With r2SCAN, we obtain for monoclinic Sr₂LuRuO₆ (P2₁/c) (at 600 K) a frequency below which phonons contribute 50% of κ_L of 61 cm^-1 and a frequency below which phonons contribute 90% of κ_L of 188 cm^-1. Calculations on TiNiGe half-Heusler (at 600 K) with r2SCAN yield a median mean free path of heat-carrying phonons of 22 nm, a median speed of heat-carrying phonons of 3.4 km/s and a median heat-carrier lifetime of 5.9 ps. Calculations on orthorhombic GaIrS (Pmn2₁) with r2SCAN yield a total (electronic + ionic) dielectric constant of 24. Calculations on wurtz-stannite Li₂CdGeS₄ (at 600 K) with r2SCAN yield a cubic force at classical thermal amplitudes (% of harmonic) of 30, a Γ_4ph as a percentage of Γ_total for heat-carrying phonons of 19 and a 100 × κ_C/(κ_P + κ_C) of 8. With HSE06+SOC, we obtain for monoclinic Ba₂AlTe₄ (P2₁/m) a relaxation-time-normalized electrical conductivity of the undoped crystal along its most conductive axis at room temperature of 600 ×10¹⁸ per Ω m s, a relaxation-time-normalized electrical conductivity of the undoped crystal along its most conductive axis at 600 K of 590 ×10¹⁸ per Ω m s, a relaxation-time-normalized electrical conductivity of the undoped crystal along its most conductive axis at 900 K of 590 ×10¹⁸ per Ω m s, a second-highest principal conductivity over scattering time at room temperature without doping of 0.15 ×10¹⁸ per Ω m s, a second-highest principal conductivity over scattering time at 600 K without doping of 0.15 ×10¹⁸ per Ω m s and a second-highest principal conductivity over scattering time at 900 K without doping of 0.15 ×10¹⁸ per Ω m s. Calculations on ZrSiTe (P4/nmm) with PBEsol+SOC yield a TCR at room temperature of 0.39 % per K, an electrical resistivity at 77 K of 3.6 micro-ohm cm, a 8 nm wire resistivity at room temperature along the best of three axes of 100 micro-ohm cm, a current-weighted MFP at room temperature of 28 nm, a Drude scattering time τ at room temperature of 51 fs and an electronic thermal conductivity from the Wiedemann–Franz law at room temperature of 24 W/m·K. Calculations on tetragonal CuMgO₂ (I4₁/amd) with r2SCAN yield an rms atomic displacement of copper per Cartesian direction at 298 K of 0.070 Å, an rms atomic displacement of magnesium per Cartesian direction at 298 K of 0.069 Å and an rms atomic displacement of oxygen per Cartesian direction at 298 K of 0.072 Å. With r2SCAN+rVV10, we obtain for tetragonal Ga₂TeS₂ (I4₁md) a phonon cutoff frequency of 392 cm^-1, an average phonon frequency of 198 cm^-1, a Debye temperature Θ_D based on the mean phonon frequency ⟨ω⟩ of 381 K, a largest frequency gap in the phonon band structure of 31 cm^-1, a zero-point energy (ZPE) of 36.9 meV/atom and a c_v at 298 K of 0.342 J/g·K. Calculations on the Sb 3d XPS peak of cubic ordered InSb₀.₁₂₅As₀.₈₇₅ (F4̄3m) (reference: antimony, in space group 166) with r2SCAN yield a BE relative to E_F of 527.08 eV, a core-level shift of -1.12 eV, a core-level binding energy shift due to initial-state effects of -1.39 eV and a final-state screening contribution to the chemical shift of 0.28 eV. With r2SCAN+rVV10, we obtain for AuF3 (P6122) (remark: has imaginary modes; without LO-TO splitting) a highest optical phonon frequency at Γ of 637 cm^-1. With r2SCAN+rVV10, we obtain for orthorhombic Ba₃NbP₃O (Pnma) (at 600 K) a cubic force at classical thermal amplitudes (% of harmonic) of 24, a Γ_4ph as a percentage of Γ_total for heat-carrying phonons of 8 and a 100 × κ_C/(κ_P + κ_C) of 13. Calculations on orthorhombic Gd₃OsO₇ (Amm2) with r2SCAN and HSE06 yield a largest squared electromechanical coupling factor for thickness-shear vibration of 32.1 %, a maximum e_31,f of 4.34 C/m2 and an energy harvesting figure of merit in the optimum orientation of 31.9 GPa.